First-principles data

rhombohedral TiSn3Se8 [R-3m] (keeping the TiSn3S8 lattice) was studied in r2SCAN meta-GGA, where its density of states within about 0.4 eV of the Fermi level equals 0.251 states/eV per atom.